Within r²SCAN+rVV10 shifted to the HSE06 gap, KLi2SbCl6 in R-3, No. 148 is found to have an E_onset (direct absorption, α = 1/μm) of 4.20 eV, a calculated absorption onset energy minus bandgap of 0.02 eV, an E_onset (direct absorption, α = 10/μm) of 4.34 eV, a linear absorption coefficient (direct transitions, 589 nm) of 0.00 per μm and a theoretical maximum power conversion efficiency of a 0.5 μm thick solar cell from direct absorption of 0.0 %.

Within r²SCAN+rVV10 shifted to the HSE06 gap, CsLiPuCl5 in C2/c, No. 15 is found to have an E_onset (direct absorption, α = 1/μm) of 3.54 eV, a calculated absorption onset energy minus bandgap of 0.10 eV, an E_onset (direct absorption, α = 10/μm) of 6.15 eV, a linear absorption coefficient (direct transitions, 589 nm) of 0.00 per μm and a theoretical maximum power conversion efficiency of a 0.5 μm thick solar cell from direct absorption of 0.8 %.

Within r²SCAN shifted to the HSE06 gap + spin-orbit coupling, PbMgZnF6 in P-31c, No. 163 is found to have an E_onset (direct absorption, α = 1/μm) of 5.85 eV, a calculated absorption onset energy minus bandgap of 0.12 eV, an E_onset (direct absorption, α = 10/μm) of 5.98 eV, a linear absorption coefficient (direct transitions, 589 nm) of 0.00 per μm and a theoretical maximum power conversion efficiency of a 0.5 μm thick solar cell from direct absorption of 0.0 %.

Within r²SCAN+U shifted to the HSE06 gap, Li4Mn3V(PO4)4 in Pm, No. 6 is found to have an E_onset (direct absorption, α = 1/μm) of 4.43 eV, a calculated absorption onset energy minus bandgap of 0.77 eV, an E_onset (direct absorption, α = 10/μm) of 7.41 eV, a linear absorption coefficient (direct transitions, 589 nm) of 0.00 per μm and a theoretical maximum power conversion efficiency of a 0.5 μm thick solar cell from direct absorption of 0.0 %.

PbIn2PaCl8 in P2/m, No. 10 was studied in r²SCAN+rVV10 shifted to the HSE06 gap, where its E_onset (direct absorption, α = 1/μm) equals 4.42 eV, its calculated absorption onset energy minus bandgap equals 1.19 eV, its E_onset (direct absorption, α = 10/μm) equals 4.90 eV, its linear absorption coefficient (direct transitions, 589 nm) equals 0.00 per μm and its theoretical maximum power conversion efficiency of a 0.5 μm thick solar cell from direct absorption equals 0.4 %.

Within r²SCAN+rVV10 shifted to the HSE06 gap, C10H14S2 in C2/c, No. 15 is found to have an E_onset (direct absorption, α = 1/μm) of 4.63 eV, a calculated absorption onset energy minus bandgap of 0.45 eV, an E_onset (direct absorption, α = 10/μm) of 5.02 eV, a linear absorption coefficient (direct transitions, 589 nm) of 0.00 per μm and a theoretical maximum power conversion efficiency of a 0.5 μm thick solar cell from direct absorption of 0.0 %.

Within r²SCAN+U shifted to the HSE06 gap, RbRa2Fe2F9 in P1, No. 1 is found to have an E_onset (direct absorption, α = 1/μm) of 6.02 eV, a calculated absorption onset energy minus bandgap of 2.06 eV, an E_onset (direct absorption, α = 10/μm) of 7.87 eV, a linear absorption coefficient (direct transitions, 589 nm) of 0.00 per μm and a theoretical maximum power conversion efficiency of a 0.5 μm thick solar cell from direct absorption of 0.0 %.

barium gadolinium fluoride (BaGdF5) in C2/c, No. 15 was studied in r²SCAN shifted to the HSE06 gap, where its E_onset (direct absorption, α = 1/μm) equals 9.37 eV, its calculated absorption onset energy minus bandgap equals 0.09 eV, its E_onset (direct absorption, α = 10/μm) equals 9.59 eV, its linear absorption coefficient (direct transitions, 589 nm) equals 0.00 per μm and its theoretical maximum power conversion efficiency of a 0.5 μm thick solar cell from direct absorption equals 0.0 %.

SrPbSn2Br8 in P2/m, No. 10 was studied in r²SCAN shifted to the HSE06 gap + spin-orbit coupling, where its E_onset (direct absorption, α = 1/μm) equals 2.84 eV, its calculated absorption onset energy minus bandgap equals 0.20 eV, its E_onset (direct absorption, α = 10/μm) equals 3.08 eV, its linear absorption coefficient (direct transitions, 589 nm) equals 0.00 per μm and its theoretical maximum power conversion efficiency of a 0.5 μm thick solar cell from direct absorption equals 5.9 %.

Within r²SCAN shifted to the HSE06 gap, Li4Ge9O20 in C2, No. 5 is found to have an E_onset (direct absorption, α = 1/μm) of 5.45 eV, a calculated absorption onset energy minus bandgap of 0.34 eV, an E_onset (direct absorption, α = 10/μm) of 6.16 eV, a linear absorption coefficient (direct transitions, 589 nm) of 0.00 per μm and a theoretical maximum power conversion efficiency of a 0.5 μm thick solar cell from direct absorption of 0.0 %.

RbMnZrF7 in Cmcm was studied in r²SCAN+U shifted to the HSE06 gap, where its E_onset (direct absorption, α = 1/μm) equals 6.12 eV, its calculated absorption onset energy minus bandgap equals 0.10 eV, its E_onset (direct absorption, α = 10/μm) equals 7.22 eV, its linear absorption coefficient (direct transitions, 589 nm) equals 0.00 per μm and its theoretical maximum power conversion efficiency of a 0.5 μm thick solar cell from direct absorption equals 0.0 %.

Within r²SCAN+rVV10 shifted to the HSE06 gap, Sr2CaSe3 in Immm, No. 71 is found to have an E_onset (direct absorption, α = 1/μm) of 3.71 eV, a calculated absorption onset energy minus bandgap of 0.69 eV, an E_onset (direct absorption, α = 10/μm) of 3.86 eV, a linear absorption coefficient (direct transitions, 589 nm) of 0.00 per μm and a theoretical maximum power conversion efficiency of a 0.5 μm thick solar cell from direct absorption of 0.4 %.